Simulation summary

Crystal & Symmetry & Method & Bulk modulus B [GPa] \\
\hline
NaIrSi (sodium iridium silicide) & P4/nmm & r2SCAN & 64 \\
Y$_{2}$Sc$_{2}$O (yttrium scandium oxide) & P4/mmm & r2SCAN+rVV10 & 71 \\